Calculated properties

1. rhombohedral Cs3Rb2CuSbAs [R3m]: PBEsol formation enthalpy -0.3 eV per atom
2. triclinic WSeTe [P1]: PET-OMat-S (machine-learned potential) (remark: doubtful: it includes the strain energy of another functional's geometry) formation enthalpy -0.3 eV per atom
3. Al4B2N4AsP [Cm]: mBEEF (remark: doubtful: it includes the strain energy of another functional's geometry) formation enthalpy -0.9 eV per atom
4. hexagonal Ba2PtCuSb2 [P-6m2]: PBEsol formation enthalpy -0.8 eV per atom
5. cubic TbPtAs [F-43m]: BEEF-vdW formation enthalpy -1.0 eV per atom
6. hexagonal Zr6CuP2 [P-62m]: r2SCAN formation enthalpy -0.8 eV per atom
7. Zr2VAg [P4/mmm]: LAK (remark: doubtful: it includes the strain energy of another functional's geometry) formation enthalpy 0.1 eV per atom
8. HfTiZr2Co2Si6 [Cm]: LDA (remark: doubtful: it includes the strain energy of another functional's geometry) formation enthalpy -0.5 eV per atom